Computed values

At the SCAN+rVV10 level, Na4Br3F in Pm-3m shows a conduction-band effective mass of 0.38 mₑ.